Calculated properties

Zr4NbPd3 (space group P4/mmm) / DFT-PBEsol / minimum optical phonon frequency ω_min at the Γ point (imaginary modes negative) 49.32 cm^-1
hexagonal Ca-Cu-Zn compound Ca₂Cu₃Zn (space group P6₃/mmc, No. 194) / MACE-MPA-0 (machine-learned potential) / minimum optical phonon frequency ω_min at the Γ point (imaginary modes negative) 74.16 cm^-1
orthorhombic Ag-In-Bi compound Ag₂In₃Bi (space group Fmm2, No. 42) / DFT-PBEsol / minimum optical phonon frequency ω_min at the Γ point (imaginary modes negative) 47.16 cm^-1
tetragonal Ir-Ga-Al compound Ir₃Ga₂Al (space group P4/mmm, No. 123) / DFT-PBEsol / minimum optical phonon frequency ω_min at the Γ point (imaginary modes negative) 72.57 cm^-1
rhombohedral Ir-Co-Ni compound IrCo₄Ni₂ (space group R3m, No. 160) / MACE-MPA-0 (machine-learned potential) / minimum optical phonon frequency ω_min at the Γ point (imaginary modes negative) 56.54 cm^-1
CoAg (space group P-3m1) / DFT-PBEsol / minimum optical phonon frequency ω_min at the Γ point (imaginary modes negative) 55.08 cm^-1
tetragonal strontium gold phosphide (SrAuP) (space group I4₁md, No. 109) / DFT-PBEsol / minimum optical phonon frequency ω_min at the Γ point (imaginary modes negative) 59.13 cm^-1
rhombohedral Pt-Au-Ag compound PtAu₈Ag₆ (space group R3̄, No. 148) / EAM (force field) / minimum optical phonon frequency ω_min at the Γ point (imaginary modes negative) 23.84 cm^-1